{"formula": "rhombohedral Al5 As1 P1 Sb3", "sg": "R3m", "xc": "v2-sregTM", "calculated band-gap energy [eV]": 0.67}
{"formula": "trigonal Cl6 Cs2 Li1 Rh1", "sg": "P-3m1", "xc": "PBEsol", "lowest optical-branch frequency at the BZ center (negative for an imaginary mode) [cm⁻¹]": 40.62, "average ε_∞": 3.323, "mean long-wavelength refractive index": 1.823, "Δn (n_e − n_o)": 0.007}
{"formula": "cubic Co4 Nb1 Si4 Ta3", "sg": "P-43m", "xc": "LDA", "E_f [eV atom⁻¹]": -0.73}
{"formula": "monoclinic Br1 Cl2 In1", "sg": "C2/m", "case": "sheared by +1.5% between the [010] and [001] axes", "xc": "HSE06+D3", "lowest optical-branch frequency at the BZ center (negative for an imaginary mode) [cm⁻¹]": 54.78}